Within ωB97X-D3(BJ), gaseous Nb(NtBu)(NEt2)2 (name: (tert-butylimido)bis(diethylamido)niobium) is found to have a distance from the Nb centre to the nearest ligand N atom of 1.755 Å, a center-to-ligand d_max(Nb–N) of 2.003 Å, a minimum N-Nb-N angle of 112 degrees and a widest N–Nb–N angle of 128 degrees.

Within PBE0-D3(BJ), gaseous [Nb(NH2)5]2 is found to have a shortest Nb–N bond distance between the central atom and a ligand of 1.988 Å, a longest Nb–N distance from central atom to ligand of 2.239 Å, an intrinsic atomic orbital (IAO) charge of the central Nb atom of 1.62 e, a q_Bader(Nb), central atom of 2.67 e and a d(M···M), M = central atom of 3.508 Å.

Within ωB97X-D3(BJ), gaseous Nb(NMe2)5 (name: pentakis(dimethylamido)niobium) is found to have a distance from the Nb centre to the nearest ligand N atom of 1.980 Å, a center-to-ligand d_max(Nb–N) of 2.032 Å, a minimum N-Nb-N angle of 85 degrees and a widest N–Nb–N angle of 157 degrees.

Within PBE0-D3(BJ), gaseous Nb(NtBu)(NMe2)3 is found to have a shortest Nb–N bond distance between the central atom and a ligand of 1.755 Å, a longest Nb–N distance from central atom to ligand of 2.001 Å, an intrinsic atomic orbital (IAO) charge of the central Nb atom of 1.36 e and a q_Bader(Nb), central atom of 2.41 e.